DFT results

amorphous multicomponent oxide with In, Ga and Zn cations in a mole ratio of 4:1:1, In atom (bonded to 6 O at 2.10 to 2.41 Å), defect-free, melt-quenched sample 6; LAK on r²SCAN geometries (remark: such values missed their lab check, which had only other elements; a learned potential made the glass); C_Q (e²qQ/h) of ¹¹⁵In 196 MHz
polar orthorhombic (Pca21) HfO2 with Y on 12.5% of the cation sites, Ge on 6.25% of the cation sites and compensating vacancies on 3.12% of the O sites, stress-free, one quasi-random Hf26Y4Ge2O62 cell; PBEsol; mean static relative permittivity at constant strain 24.1; κ along the long axis a (static, fixed strain) 20.4; εb at fixed strain (static) 24.6; static dielectric constant along the polar c axis at fixed strain 27.5